Simulation summary

According to GGA-PBEsol, the (010) surface of cotunnite-type CaH2 in Pnma (5.4 Å film) (remark: doubtful: it includes the strain energy of another functional's geometry) has a surface energy per unit area of 0.77 J m-2.

At the LDA level, the rutile-type silicon(IV) oxide(100) surface (10.5-Å-thick slab) (remark: doubtful: it includes the strain energy of another functional's geometry) shows a surface energy per unit area of 1.81 J m-2. In experiments on SiO2 (amorphous, fused silica), the mean surface energy is 0.3 J/m² (approximate, solid-vapour).

At the r2SCAN+rVV10 level, the hexagonal close-packed yttrium(10-10) surface (12.5-Å-thick slab) shows a surface energy per unit area of 1.14 J m-2.

At the GGA-PBEsol level, the indium gallium zinc oxide(11-20) surface in #160 (8.3-Å-thick slab) shows a surface energy per unit area of 1.12 J m-2.

According to PW91, the B33 ZrPt(001) surface (12.8-Å-thick slab) (remark: doubtful: it includes the strain energy of another functional's geometry) has a surface energy per unit area of 1.85 J m-2.

At the SevenNet-0 (machine-learned potential) level, the nickel trialuminide(11-20) surface in #166 (4.2-Å-thick slab) shows a surface energy per unit area of 1.31 J m-2.

According to RPBE, the Co1 Mo1 Si1(110) surface in #216 (9.7-Å-thick slab) (remark: doubtful: it includes the strain energy of another functional's geometry) has a surface energy per unit area of 1.74 J m-2.

At the GGA-PBEsol level, the Ge5 Si1 Ta3(001) surface in #5 (20.1-Å-thick slab) shows a surface energy per unit area of 1.98 J m-2.

According to r²SCAN, the C1 Ge1 Si2(100) surface in #115 (8.7-Å-thick slab) (remark: doubtful: it includes the strain energy of another functional's geometry) has a surface energy per unit area of 1.02 J m-2.

At the r²SCAN level, the (11-20) surface of Al2PAs in R3m (7.9 Å film) (remark: doubtful: it includes the strain energy of another functional's geometry) shows a surface energy per unit area of 0.93 J m-2.

According to MEAM (force field), the Fe1 Mn1(110) surface in #123 (6.9-Å-thick slab) has a surface energy per unit area of 1.93 J m-2.

According to GGA-PBEsol, the cubic gallium monophosphide(110) surface (9.7-Å-thick slab) has a surface energy per unit area of 0.87 J m-2. When the (110) surface of GaP (F-43m) is measured, the surface energy is 1.9 J/m² (zinc-blende, (110) face).

At the SevenNet-l3i5+D3(BJ) (machine-learned potential) level, the ferroelectric orthorhombic hafnium(IV) oxide(100) surface (5.3-Å-thick slab) shows a surface energy per unit area of 1.42 J m-2.

According to LDA, the (010) surface of ZrAs2 in Pnma (5.5 Å film) has a surface energy per unit area of 1.56 J m-2.

According to GGA-PBE, the Ni1 Pd1 Te4(010) surface in #12 (4.0-Å-thick slab) has a surface energy per unit area of 0.39 J m-2.

According to GGA-PBE, the Nb1 O5 Ta1(010) surface in #8 (3.9-Å-thick slab) has a surface energy per unit area of 0.53 J m-2.